In2Pd5 [Cccm] by PET-OMat-S (machine-learned potential) (remark: without LO-TO splitting) => highest phonon wavenumber at q = 0 (without LO–TO splitting) 201 cm-1
Pb3Cd2Se2Te3 [Immm] by MACE-MPA-0 (machine-learned potential) (remark: without LO-TO splitting) => highest phonon wavenumber at q = 0 (without LO–TO splitting) 139 cm-1
Al3Mn2Ni [P4/mmm] by MACE-MPA-0 (machine-learned potential) (remark: without LO-TO splitting) => highest phonon wavenumber at q = 0 (without LO–TO splitting) 298 cm-1
Cu4NiPt5 [P4/mmm] by PET-OMat-S (machine-learned potential) (remark: without LO-TO splitting) => highest phonon wavenumber at q = 0 (without LO–TO splitting) 234 cm-1
C19H15NO6S4 [P-1], under 0.5 GPa by MACE-MPA-0+D3(BJ) (machine-learned potential) (remark: without LO-TO splitting) => highest phonon wavenumber at q = 0 (without LO–TO splitting) 3143 cm-1
Zr4NbCN4 [R3m] by MACE-MPA-0 (machine-learned potential) (remark: without LO-TO splitting) => highest phonon wavenumber at q = 0 (without LO–TO splitting) 544 cm-1
Al7Lu3 [Cmmm] by DFT-PBEsol (remark: without LO-TO splitting) => highest phonon wavenumber at q = 0 (without LO–TO splitting) 278 cm-1
tetrataenite (FeNi), under 4 GPa by SevenNet-0 (machine-learned potential) (remark: without LO-TO splitting) => highest phonon wavenumber at q = 0 (without LO–TO splitting) 285 cm-1
In3La [Pm-3m], in the unit cell of CaIn3 by WC (remark: without LO-TO splitting) => highest phonon wavenumber at q = 0 (without LO–TO splitting) 157 cm-1
Xe [P63/mmc] by r2SCAN+D3(BJ) (remark: without LO-TO splitting) => highest phonon wavenumber at q = 0 (without LO–TO splitting) 41 cm-1
HgSSe3Zn3 [Pm] by PET-OMAD-S (machine-learned potential) (remark: without LO-TO splitting) => highest phonon wavenumber at q = 0 (without LO–TO splitting) 275 cm-1
Pd7Tl [Fm-3m] by PET-MAD-S 1.6 (machine-learned potential) (remark: without LO-TO splitting) => highest phonon wavenumber at q = 0 (without LO–TO splitting) 206 cm-1